Computed values

Formula, Symmetry, System, Theory, Result
Sr2MgIr4Sb3, #115, "neutral vacancy on the strontium sublattice, 30-atom simulation cell, with respect to the elemental phases", PBEsol, defect formation energy 3.3 eV
zirconium disulfide, -, two-dimensional structure, LDA, valence band maximum below the vacuum level 6.7 eV
(010) SrLaO4 surface, #8, 10.1 Å thick film, HISS, calculated bandgap energy 0.0 eV
(11-20) TaFeGe surface, #186, 4.1 Å thick film, r2SCAN, magnetic moment per atom 0.8 μB/atom